1. (100)-oriented V₂Ni₃ surface (Cmcm, orthorhombic), slab thickness = 19.0 Å: hybrid DFT (HSE06) (remark: doubtful: it includes the strain energy of another functional's geometry) surface energy per unit area 2.11 J m-2